## Ta<sub>5</sub>NbRu<sub>6</sub> (#12), at p = 4 GPa
WC results
density of states within about 0.4 eV of the Fermi level: 0.840 states/eV per atom

## ordered Ga<sub>0.75</sub>Al<sub>0.25</sub>N (#6), (001) in-plane biaxial strain of -2%
GFN1-xTB (tight binding) results
volume: 12.5 Å³/atom

## ordered NbAs<sub>0.25</sub>P<sub>0.75</sub> (#5), (001) in-plane biaxial strain of +0.8%
DFT-PBEsol results
longest distance from As to its first shell of neighbours: 2.582 Å
strain normal to the (001) plane: -0.326 %

## TaGe (#216)
LDA (VWN) results
density of states within about 0.2 eV of the Fermi level: 0.840 states/eV per atom
mean Fermi velocity: 3.793 10⁵ m/s

## LiCuIn2Se4 (I-4), -0.5% biaxial strain in the (001) plane
DFT-PBEsol results
hole mass (harmonic mean over directions): 0.206 m_e
energy relative to the unstrained cell: 0.260 meV/atom
mean in-plane stress, positive in tension: -0.253 GPa

## Ga<sub>3</sub>B<sub>3</sub>N<sub>5</sub>As (#8), under uniaxial strain of +2.4% in the [100] direction
DFT-PBEsol results
remark: doubtful
hole mass (harmonic mean over directions): 0.391 m_e

## ScInGa<sub>2</sub>O<sub>6</sub> (#146)
WC results
volume: 11.0 Å³/atom

## CdBe<sub>4</sub>S<sub>5</sub> (#160)
DFT-PBEsol results
volume: 16.0 Å³/atom

## Sc<sub>2</sub>Ga<sub>2</sub>Al<sub>3</sub>N<sub>7</sub> (#8), (001) in-plane biaxial strain of -2.4%
GLLB-SC results
calculated band gap: 4.04 eV

## Ga<sub>4</sub>B<sub>2</sub>N<sub>3</sub>Sb<sub>3</sub> (#8)
rSCAN results
remark: doubtful
density of states within about 0.4 eV of the Fermi level: 0.235 states/eV per atom

## TlGaBi2 (P4/mmm), +1% biaxial strain in the (001) plane
optB86b-vdW results
remark: doubtful
density of states within about 0.2 eV of the Fermi level: 0.441 states/eV per atom
mean Fermi velocity: 6.289 10⁵ m/s

## B<sub>2</sub>NSb (#160)
DFT (LDA) results
volume: 11.7 Å³/atom

## ZrSn<sub>3</sub>O<sub>8</sub> (#156)
DFT (LDA) results
remark: doubtful: it includes the strain energy of another functional's geometry
formation energy: -1.94 eV/atom

## ordered Sc<sub>0.6</sub>In<sub>0.4</sub>N (#139)
DFT (LDA) results
remark: doubtful: the gap is so narrow that the bands may be inverted
electron effective mass: 0.27 m_e

## NbVO5 (Pnma)
DFT-PBEsol results
lattice constant a: 11.90 Å
lattice constant b: 5.552 Å
lattice constant c: 6.979 Å
density: 3.225 g/cm³
mean distance to the nearest neighbour: 1.761 Å
shortest distance from V to its first shell of neighbours: 1.691 Å

## BaSrZr<sub>2</sub>O<sub>6</sub> (#123), [100], [001] shear strain component = +6.75%
GW (G₀W₀@PBE) results
calculated smallest direct gap: 4.607 eV